When amorphous Ge27Te51Se22 is calculated with r²SCAN with HSE06's shift (remark: a learned potential made the glass), the refractive index at 1550 nm is 3.676.

When glassy GeAsSe (atomic ratio Ge:As:Se = 37:21:42) is calculated with r²SCAN with HSE06's shift (remark: a learned potential made the glass), the refractive index at 1550 nm is 3.409.

When amorphous Ge31Te28Se22S19 is calculated with r²SCAN with HSE06's shift (remark: a learned potential made the glass), the refractive index at 1550 nm is 3.027.